First-principles data

According to GGA-PBEsol, Mn_Ti (6-fold site) in Ti₂Ni [#227] (1 in every 16 substituted) has a N(E) within ~0.4 eV of E_F of 1.429 states/eV per atom, a DOS spin polarization near E_F of -3.48 %, a total spin magnetic moment of the cell of 0.337 μB and a maximum spin magnetic moment on a single atom of 0.943 μB.
According to vdW-DF-cx, YScAl₂ [#123] has a N(E) within ~0.4 eV of E_F of 0.486 states/eV per atom, a Voigt–Reuss–Hill shear modulus of 37.13 GPa, a Hill Young's modulus E_H of 94.89 GPa, a Voigt-Reuss-Hill Poisson ratio ν_VRH of 0.278, a polycrystalline longitudinal sound velocity of 5.706 km s⁻¹ and a polycrystalline shear wave velocity of 3.165 km s⁻¹.